Computed values

Calculations on tetragonal AuHfNbTi (P4mm, No. 99) with AM05 yield a density of states within about 0.2 eV of the Fermi energy of 1.045 states/eV per atom and an average vF of 3.511 10⁵ m/s.
Calculations on rhombohedral BaCuIr2 (R3m, No. 160) (ε_biax = -2.4% in the (0001) plane) with r²SCAN+SOC yield a density of states within about 0.2 eV of the Fermi energy of 0.948 states/eV per atom, an average vF of 2.738 10⁵ m/s, a ΔE vs. the undeformed cell of 31.27 meV per atom and an average in-plane stress (tensile positive) of -9.484 GPa.
With DSH, we obtain for rhombohedral CGe (R3m, No. 160) a calculated VBM–CBM gap of 2.99 eV.
With rev-vdW-DF2, we obtain for tetragonal AgFPbTe (P4/nmm, No. 129) an average volume per atom of 23.3 Å^3/atom.